First-principles data

Cu2InGaO4(10-10) [P-3m1, #164] by r²SCAN → ionization energy 5.00 eV
LiBaPt [P4/nmm] by r²SCAN+rVV10 → shear modulus μ 18 GPa, elastic modulus 47 GPa